DFT results

- *Si₂H₆ → *SiH₃SiH₂ + *H on Mo(110) predosed with oxygen to 10.7 atoms nm⁻², simulation cell of 1.12 nm² in the surface plane: RPBE//rev-vdW-DF2 (remark: the layer rearranges into a lower form than its reference; the layer rearranges into a higher form than its reference, and a lower one may exist; an adsorbed state may be short-lived; the layer has a lower arrangement that the search missed; the barrier may be too low, as DFT didn't follow the whole path) reverse activation barrier from the separately adsorbed products 1.45 eV
- reaction CHC* → CH* + C* on Co/Si-terminated CoSi(100) precovered with 12.8 Si per nm², simulation cell of 1.17 nm² in the surface plane: RPBE//rev-vdW-DF2 (remark: the surface itself rearranges; the barrier may be too high, as the path starts above the reactants' lowest state; the products may have a lower form, or attract) reverse activation barrier from the separately adsorbed products 0.88 eV
- reaction Ru(C6H6)(tmm)* → Ru(CH2C(CH)CH2)(C6H6)* + H* on Ru(0001) precovered with 12.6 O per nm², 1.59 nm² cell, tmm: trimethylenemethane: RPBE//rev-vdW-DF2 (remark: the barrier may be too low, as DFT didn't follow the whole path; the top lies below the separated reactants or products) reverse activation barrier from the separately adsorbed products -0.17 eV
- reaction SiI* + H* → HI* + Si* on Si-terminated tetragonal MoSi2(112) precovered with 7.3 Si per nm², simulation cell of 1.24 nm² in the surface plane: r²SCAN+rVV10//rev-vdW-DF2 (remark: the same calculation in rev-vdW-DF2 missed its lab check on clean surfaces' barriers; an adsorbed state may be short-lived; the surface itself rearranges; the layer rearranges into a lower form than its reference; the search may have missed a lower arrangement of the layer; only an estimate, as no saddle converged) reverse activation barrier from the separately adsorbed products 1.15 eV
- SiH₂Cl₂(ads) → SiHCl₂(ads) + H(ads) on TiSi₂(111) (C54 phase, Si termination, Br precoverage 8.8 nm⁻²), simulation cell of 1.36 nm² in the surface plane: RPBE//rev-vdW-DF2 (remark: the surface itself rearranges; the layer rearranges into a higher form than its reference, and a lower one may exist; an adsorbed state may be short-lived; the layer has a lower arrangement that the search missed; counts from the reactant's rearranged layer; the top may be too high, as its layer is in a higher form than the reactant's; the search may have missed a lower arrangement of the layer; may include a further rebuilding of the surface; the layer is metastable) reverse activation barrier from the separately adsorbed products 1.85 eV
- dissociation of adsorbed IrCl into adsorbed Ir and Cl on Ir(111) with 16.5 preadsorbed Si atoms per nm², simulation cell of 1.03 nm² in the surface plane: RPBE//rev-vdW-DF2 (remark: the surface itself rearranges; the layer has a lower arrangement that the search missed; the saddle has no imaginary mode on a rigid slab; counts from the reactant's rearranged layer; the top may be too high, as its layer is in a higher form than the reactant's; the layer is metastable) reverse activation barrier from the separately adsorbed products 0.97 eV
- elementary step CH₃CH₂OH* → CH₃CH₂O* + H* on CO-covered Rh(111) with 9.9 preadsorbed CO per nm², simulation cell of 1.01 nm² in the surface plane: RPBE//rev-vdW-DF2 reverse activation barrier from the separately adsorbed products 0.68 eV, energy of the transition state relative to the gas-phase reactant 1.98 eV, energy of the transition state less that on the clean surface, both relative to the gas 0.98 eV
- reaction NH* → H* + N* on Al/Ni-terminated NiAl(110) precovered with 10.7 O per nm², simulation cell of 0.94 nm² in the surface plane: RPBE//rev-vdW-DF2 (remark: the surface itself rearranges) reverse activation barrier from the separately adsorbed products 1.09 eV, energy of the transition state less that on the clean surface, both relative to the gas -0.30 eV
- the reaction Al(CH3)3* → Al(CH3)2* + CH3* on Al-terminated θ-CuAl2(001) precovered with 15.7 Al per nm², 1.46 nm² cell: optB88-vdW//rev-vdW-DF2 (remark: the same calculation in rev-vdW-DF2 missed its lab check on clean surfaces' barriers; the surface itself rearranges) reverse activation barrier from the separately adsorbed products 0.38 eV, energy of the transition state relative to the gas-phase reactant -0.91 eV, energy of the transition state less that on the clean surface, both relative to the gas -0.11 eV
- reaction HCl* → Cl* + H* on Ni/Si-terminated NiSi(111) precovered with 3.5 Cl per nm², simulation cell of 1.16 nm² in the surface plane: rev-vdW-DF2 (remark: this method missed its lab check on clean surfaces' barriers; the layer rearranges into a higher form than its reference, and a lower one may exist) reverse activation barrier from the separately adsorbed products 1.19 eV
- RuF₄(a) → RuF₃(a) + F(a) on Al-terminated RuAl(100) predosed to a coverage of 7.4 C atoms/nm², simulation cell of 1.07 nm² in the surface plane: optB88-vdW//rev-vdW-DF2 (remark: the same calculation in rev-vdW-DF2 missed its lab check on clean surfaces' barriers; the surface itself rearranges; the layer rearranges into a lower form than its reference; the layer has a lower arrangement that the search missed; the search may have missed a lower arrangement of the layer; further bonds break past the saddle) reverse activation barrier from the separately adsorbed products 0.57 eV